DFT results

PbNi3PtSi in P3m1, #156, same cell size and shape as PtNi3GeSi by vdW-DF2 -> density of states N(E) averaged over approximately EF ± 0.4 eV 0.475 states/eV per atom
FeCdMg6O8 in P4/mmm, #123 by DFT-PBE (remark: doubtful) -> density of states N(E) averaged over approximately EF ± 0.4 eV 0.179 states/eV per atom, spin polarisation near the Fermi level -91.07 %